| Compound | Space group | Case | Theory | Remark | Work function φ [eV] |
|---|---|---|---|---|---|
| Ag3Al4 | R-3m | (11-20) surface, 7.4 Å film | DFT (PBEsol) | - | 4.29 |
| (110) AlNi$_{2}$Ta surface | Fm$\bar{3}$m, no. 225 | 8.4-Å-thick slab | hybrid DFT (HSE06) | - | 4.48 |
| Ni2PTe2 | P63/mmc | sheet, 2 layers | DFT-LDA | doubtful | 4.52 |
| Hf4SiP | P4/mcc | (101) surface, 10.1 Å film | DFT (PBEsol) | - | 3.47 |
| AuO | P21/c | (110) surface, 10.9 Å film | WC | - | 6.21 |
| (100) NiFe$_{2}$W surface | I$\bar{4}$m2, no. 119 | 3.6-Å-thick slab | DFT (PBEsol) | - | 4.73 |
| LaRh2NiGa4 | R-3m | (10-10) surface, 3.6 Å film | BEEF-vdW | - | 4.00 |
| Cu$_{8}$Au$_{2}$Ge | - | (100)-oriented film, thickness ≈ 13 Å, indices referred to the ordered cell, Hg substituted for the outermost Au | DFT (r2SCAN) | - | 4.71 |
| (11$\bar{2}$0) CeNaSe$_{2}$ surface | R$\bar{3}$m, no. 166 | 12.7-Å-thick slab | DFT (PBEsol) | - | 2.98 |
| (100) AgW surface | Cmme, no. 67 | 6.3-Å-thick slab | DFT (PBEsol) | - | 4.26 |
| (101) Au$_{4}$PtY$_{5}$ surface | P4/mmm, no. 123 | 6.9-Å-thick slab | DFT (r2SCAN) | - | 3.38 |
| (110) Zn$_{4}$La surface | Cmcm, no. 63 | 10.6-Å-thick slab | hybrid DFT (HSE06) | - | 3.56 |
| (100) PdRh$_{2}$ surface | I4/mmm, no. 139 | 5.4-Å-thick slab | hybrid DFT (HSE06) | - | 4.70 |
| Sb4Te3 | R-3m | (11-20) surface, 6.5 Å film | hybrid DFT (HSE06) | - | 4.76 |
| (100) Al$_{4}$Ga$_{4}$Mg$_{5}$ surface | I4/m, no. 87 | 7.7-Å-thick slab | DFT-LDA | - | 3.99 |
| (010) HfFe$_{2}$Si$_{2}$ surface | Pbcm, no. 57 | 6.9-Å-thick slab | vdW-DF-C09 | doubtful | 4.08 |